Within PBE+D3(BJ), the (0001) surface of ilmenite-type MgSnO3 (space group R-3) (9.4 Å film) is found to have an ionization energy of 6.12 eV.
A sheet of PbSnO2 (space group P4mm) (2 layers) was studied in LDA (remark: doubtful), where its ionization energy equals 3.34 eV.
C1 O1 S1 Si2(010) (space group No. 9) (12.3 Å thick film) was studied in GGA-PBEsol, where its ionization energy equals 6.10 eV.
Within rSCAN, a (001) film of CsCl (about 11 Å thick) is found to have an ionization energy of 6.12 eV.